Computed values

Formula  Space group  Case  Theory  Remark  Surface energy σ [J/m²]
ordered Hf$_{0.5}$Ti$_{0.5}$GeSi  F222, orthorhombic  (110) surface plane, 6.4 Å thick film  DFT-PBEsol  -  1.81
BaZrFe$_4$P$_4$  C2/m, monoclinic  (010) surface plane, 3.8 Å thick film  DFT-PBEsol  doubtful: it includes the strain energy of another functional's geometry  1.81
GaAlP2  Pmc21  (010) surface, 6.7 Å film  DFT (r2SCAN)  -  0.91
rock-salt CaS  Fm-3m  (110) surface, 10.0 Å film  DFT-PBEsol  -  1.03
HfZrCu  I4mm, tetragonal  (100) surface plane, 4.7 Å thick film  DFT-PBEsol  -  2.12
rock-salt LiCl  Fm-3m  (001) surface, 15.4 Å film  DFT-PBEsol  -  0.17
ordered InP$_{0.5}$Sb$_{0.5}$  R3m, rhombohedral  (11$\bar{2}$0) surface plane, 6.7 Å thick film  SevenNet-0 (machine-learned potential)  -  0.34
cubic BAs  F$\bar{4}$3m, cubic  (110) surface plane, 8.5 Å thick film  DFT (LDA)  -  1.89